DFT results

compound & space group & system & functional & remark & result \\
\hline
tetragonal intermetallic Co$_{3}$PtNi$_{2}$ & I4$_{1}$/amd, No. 141 & (001) surface, film thickness 10.5 Å & SOGGA & doubtful: it includes the strain energy of another functional's geometry & surface energy σ 3.0 J m-2 \\
Sc6MoAs2 & P-62m & (10-10) surface, 18.8 Å film & HSE06 hybrid DFT & doubtful: it includes the strain energy of another functional's geometry & surface energy σ 1.0 J m-2 \\
cubic intermetallic HfIrCoAl & F-43m, No. 216 & - & PBEsol+DMFT & - & maximum PM-phase persistent d-shell moment 0.679 Bohr magnetons; instantaneous d-shell moment (maximum over sites) 1.503 Bohr magnetons; QP mass enhancement 2.208 \\
orthorhombic Ba$_{3}$Dy$_{2}$O$_{5}$Cl$_{2}$ & Fmmm, No. 69 & $\mathrm{Sr_{Dy}}$, 1/4 substitution & SevenNet-l3i5 (machine-learned potential) & - & ΔE$_{sub}$ 4.4 eV \\